Computed values

Calculations on tetragonal SrPbCl₄ (space group P4/mmm, #123) with DFT (PBEsol) yield an elastic stiffness constant C13 of 24.05 GPa, an elastic stiffness constant C33 of 74.12 GPa, an elastic stiffness constant C44 of 8.94 GPa, a Poisson's ratio (Voigt–Reuss–Hill average) of 0.347, a longitudinal sound speed in the polycrystalline material of 3.665 km s⁻¹ and a transverse wave speed cT in a polycrystalline solid of 1.773 km s⁻¹.

With DFT (PBEsol), we obtain for trigonal MgHg₂Zn₅Te₈ (space group P3m1, #156) an elastic stiffness constant C13 of 28.74 GPa, an elastic stiffness constant C33 of 83.56 GPa, an elastic stiffness constant C44 of 15.71 GPa, a Poisson's ratio (Voigt–Reuss–Hill average) of 0.320, a longitudinal sound speed in the polycrystalline material of 3.387 km s⁻¹ and a transverse wave speed cT in a polycrystalline solid of 1.741 km s⁻¹.

With DFT (r2SCAN), we obtain for tetragonal Cu₂ZnCl₄ (space group I4̄2m, #121) an elastic stiffness constant C13 of 23.48 GPa, an elastic stiffness constant C33 of 37.33 GPa, an elastic stiffness constant C44 of 15.64 GPa, a Poisson's ratio (Voigt–Reuss–Hill average) of 0.330, a longitudinal sound speed in the polycrystalline material of 3.253 km s⁻¹ and a transverse wave speed cT in a polycrystalline solid of 1.637 km s⁻¹.

With hybrid DFT (HSE06), we obtain for KLuO2 (space group P63/mmc) an elastic stiffness constant C13 of 31.93 GPa, an elastic stiffness constant C33 of 164.9 GPa, an elastic stiffness constant C44 of 32.66 GPa, a Poisson's ratio (Voigt–Reuss–Hill average) of 0.249, a longitudinal sound speed in the polycrystalline material of 4.995 km s⁻¹ and a transverse wave speed cT in a polycrystalline solid of 2.888 km s⁻¹.

With DFT (PBEsol), we obtain for tetragonal W₂Ru₂GeSi₇ (space group P4mm, #99) an elastic stiffness constant C13 of 120.1 GPa, an elastic stiffness constant C33 of 473.1 GPa, an elastic stiffness constant C44 of 136.5 GPa, a largest atomic spin magnetic moment of 0.138 μB, a Poisson's ratio (Voigt–Reuss–Hill average) of 0.266 and a longitudinal sound speed in the polycrystalline material of 6.589 km s⁻¹.

With DFT (r2SCAN), we obtain for tetragonal MgAg₂SnS₄ (space group I4̄, #82) an elastic stiffness constant C13 of 51.34 GPa, an elastic stiffness constant C33 of 67.99 GPa, an elastic stiffness constant C44 of 20.48 GPa, a Poisson's ratio (Voigt–Reuss–Hill average) of 0.380, a longitudinal sound speed in the polycrystalline material of 4.265 km s⁻¹ and a transverse wave speed cT in a polycrystalline solid of 1.877 km s⁻¹.

Calculations on tetragonal Ba₄SbBiO (space group I4mm, #107) with hybrid DFT (HSE06) yield an elastic stiffness constant C13 of 18.09 GPa, an elastic stiffness constant C33 of 52.54 GPa, an elastic stiffness constant C44 of 17.55 GPa, a Poisson's ratio (Voigt–Reuss–Hill average) of 0.245, a longitudinal sound speed in the polycrystalline material of 3.220 km s⁻¹ and a transverse wave speed cT in a polycrystalline solid of 1.872 km s⁻¹.

Calculations on rhombohedral CaRuCu₂ (space group R3m, #160) with DFT (PBEsol) yield an elastic stiffness constant C13 of 15.14 GPa, an elastic stiffness constant C33 of 111.1 GPa, an elastic stiffness constant C44 of 12.52 GPa and a Poisson's ratio (Voigt–Reuss–Hill average) of 0.310.